{"formula": "short-circuited thin-film capacitor of (001)-oriented P4mm PbTiO3 contacted by the RuO2 planes of two SrRuO3(001) electrodes", "case": "17 cation planes thick, ending in PbO, cubic perovskite SrRuO3 strained to fit the film, abrupt single-domain model, with Sr in place of all the outermost cations at its top interface, polarized away from the top interface, planes counted from the interface that the polarization points away from", "xc": "r2SCAN+rVV10", "remark": "not checked against measurements", "local density of states at the Fermi energy in cation plane 13 [per eV per cation]": 5.2e-05, "local density of states at the Fermi energy in cation plane 14 [per eV per cation]": 0.0012, "local density of states at the Fermi energy in cation plane 15 [per eV per cation]": 0.0028, "local density of states at the Fermi energy in cation plane 16 [per eV per cation]": 0.020, "local density of states at the Fermi energy in cation plane 17 [per eV per cation]": 0.096}